DFT results

compound & symmetry & case & theory & remark & result \\
\hline
trigonal WMo3S4Se4 & P3m1 & arsenic-on-sulfur substitution (AsS) (site 2 of 4), 25% As & PBEsol & doubtful & net spin moment of the cell 0.432 μB; largest spin moment on one atom 0.250 μB \\
Ge2Si5 & C2/m & neutral Ge-on-Si antisite (site 2 of 5), 42-atom cell, Si-rich & SevenNet-0 (machine-learned potential) & - & formation energy 0.00 eV \\
trigonal GaAlP2 & P3m1 & mercury-on-aluminum substitution (HgAl), 1 in 9 & PBEsol & - & substitution energy 2.30 eV \\
zirconium carbide & - & (001)-oriented film, about 12 Å thick, with Ta for the outermost Zr & PBE & - & mean distance to the nearest neighbour 2.201 Å; height between the outermost atoms 9.253 Å; distance from a replaced site to the nearest atom of the rest of the film 2.030 Å \\
RuNiGeSi & P21/m & - & PBE & - & volume 13.9 Å³/atom \\
orthorhombic Ti2HfCN2 & Immm & under -0.8% of biaxial strain in the (100) plane (on the ordered crystal's own axes) & LDA (VWN) & - & density of states within about 0.4 eV of the Fermi level 0.321 states/eV per atom \\
(100) orthorhombic CsRbO2 surface & Imm2 & 4.2 Å film & PBE+D4 & - & ionization potential 1.90 eV \\
hexagonal-diamond Ge & P63/mmc & (10-10) surface, 13.9 Å film, hydrogen-capped & PET-OMat-S+D3(BJ) (machine-learned potential) & - & surface energy relative to the bulk and H2 molecules 0.398 J/m² \\
TiVO4 & Pmn21 & (100) surface, 5.6 Å film & PBEsol & - & mean distance to the nearest neighbour 1.768 Å; distance between the film's outermost nuclei 4.995 Å; shortest distance between two atoms 1.738 Å \\
rhombohedral ScZnInO4 & R3m & lithium-on-zinc substitution (LiZn), 25% Li & PBEsol & - & lattice constant a 3.394 Å; lattice constant c 26.26 Å; mean distance from the doped site to its 4 nearest neighbours 2.077 Å; change in volume per atom -0.261 % \\
monoclinic Ti2GeNi3 & C2 & - & PBEsol & - & density of states within about 0.4 eV of the Fermi level 0.753 states/eV per atom \\
tetragonal Sc2AlRu & P4/mmm & - & PET-OMat-S (machine-learned potential) & doubtful: the cell and its end members may not have kept one structure & energy of mixing from ScRu and ScAl in the Pm-3m structure -38.13 meV/atom \\
cubic Na3AgF4 & Pm-3m & - & PBEsol & - & volume 13.4 Å³/atom \\
hexagonal CdZn & P-6m2 & - & revPBE & - & theoretical band gap 0.00 eV \\
wurtzite BP & P63mc & (10-10) surface, 11.0 Å film & HSE06 & - & ionization potential 5.50 eV \\
monoclinic La2ScAlO6 & Cm & - & PBEsol & - & longitudinal speed of sound in a polycrystal 6.192 km/s; transverse speed of sound in a polycrystal 3.169 km/s; elastic Debye temperature 428.0 K \\
trigonal CoCuSn2 & P-3m1 & - & PBEsol & - & density of states within about 0.2 eV of the Fermi level 0.639 states/eV per atom; mean Fermi velocity 5.438 10⁵ m/s; shear modulus (Hill average) 47.71 GPa; Young's modulus (Hill average) 125.7 GPa; elastic constant C11 161.2 GPa; elastic constant C12 97.14 GPa \\
NaBi & P4/mmm & Ge substituting for Bi, 25% Ge & LDA & - & density of states within about 0.4 eV of the Fermi level 0.345 states/eV per atom \\
(11-20) rhombohedral Al2NP surface & R3m & 6.9 Å film & PBEsol & - & ionization potential 5.31 eV \\
(100) orthorhombic RuAsN surface & Pmn2_1 & 8.5 Å film & r2SCAN & - & density of states within about 0.2 eV of the Fermi level 0.376 states/eV per atom \\
trigonal W4SSe7 & P3m1 & neutral tungsten self-interstitial (W(i)), 36-atom cell & rev-vdW-DF2 & - & largest shift of a host atom 1.961 Å \\
In & Im-3m & - & LDA & doubtful & density of states within about 0.4 eV of the Fermi level 0.532 states/eV per atom \\
(110) orthorhombic PtNiSi2 surface & Pmc2_1 & 8.8 Å film & PBE & - & work function 4.81 eV \\
trigonal SiAl2 & P-3m1 & - & PBE & - & formation energy 0.15 eV/atom \\